Task: estimate the PBEsol, with HSE06's band energies result for zinc-blende cadmium(II) selenide.
Answer: acoustic-phonon contribution to the hole resistivity, to the nearest 5% 10 %, τm (holes) 26 fs, hole mobility μh along the most favorable axis, calculated with full matrix elements 64 cm²/Vs, magnitude of the thermoelectric power α for hole doping of 10¹⁸ cm⁻³ within that model 480 μV/K, hole density-of-states effective mass (HSE06 bands) 1.05 m₀ and hole weighted mobility μw 69 cm²/Vs

Task: estimate the r²SCAN result for Li3YMg4 (#123).
Answer: r2SCAN resistivity of a square wire of width 8 nm at 300 K, including any spin-orbit correction 24.3 uOhm cm, τ_Drude (300 K, r2SCAN, SOC-corrected where applicable) 12.3 fs, ρph(77 K) from Ziman's formula (r2SCAN, with any SOC correction) 2.56 uOhm cm, plasma frequency (r2SCAN, with any SOC correction) 4.91 eV, temperature coefficient of the phonon-limited resistivity at 300 K (r2SCAN, with any spin-orbit correction) 0.368 % per K and electrical resistivity anisotropy ratio (max/min) 1.81